1. Ga2AlSbAs2 in P3m1: HSE06 calculated band-gap energy 0.49 eV
2. fluorite-type SrCl2 in Fm-3m, +1% biaxial strain in the (001) plane: PBE frequency of the lowest Γ-point optical mode (negative values denote imaginary frequencies) 120.2 cm-1, average high-frequency dielectric constant 2.858, n$_{avg}$ (long-wavelength limit, mean over directions) 1.690, birefringence (n$_e$ − n$_o$) -0.003; vs experimental value: unstrained SrCl2 (Fm-3m): refractive index = 1.65 (at 589 nm); unstrained SrCl2 (fluorite, Fm-3m): electronic permittivity = 2.72